Simulation summary

compound; case; theory; remark; result
the aqueous cleavage of the Si-Si bond of SiH2(SiH3)-SiH3 (a cluster model of silicon) by HF2⁻; 1 further explicit water, etchant at 1 mol/L, associative path; r²SCAN-D4/SMD//B3LYP-D4; "this method missed its lab check; with so few waters the barrier may be far off"; "ΔG‡ at 25 °C (maximum rise in G from the reactants or any prior minimum) 101.7 kJ mol⁻¹; lg(k/s⁻¹) per bond from Eyring theory at 25 °C and c(etchant) = 1 mol/L -5.0"
Ru(Me-amd)2(CO)2 adsorbed on Ru(0001) precovered with 15.7 Zn per nm²; 1.59 nm² cell, Me-amd: N,N'-dimethylacetamidinate; rev-vdW-DF2; this method missed its lab check on clean surfaces; adsorption energy, with more negative values meaning stronger binding -0.59 eV